First-principles data

- Co3ZnC [R-3m], In substituting for Zn, 1 in 7: DFT-PBEsol substitution energy 0.00 eV
- Ga3PSb2 [R3], Ge substituting for Ga (site 3 of 4), 1 in 24: DFT-r2SCAN (remark: doubtful) substitution energy 1.25 eV
- cubic Nb3TiCN3 [No. 221], substitutional silicon on the carbon site (SiC), 1 in every 4 substituted: OFR2 (remark: doubtful: it includes the strain energy of another functional's geometry) substitution energy 4.24 eV
- tetragonal Zn4PdCa2Si3 [No. 115], substitutional strontium on the calcium site (SrCa), 1 in every 8 substituted: r2SCAN+SOC (remark: doubtful: it includes the strain energy of another functional's geometry) substitution energy 0.08 eV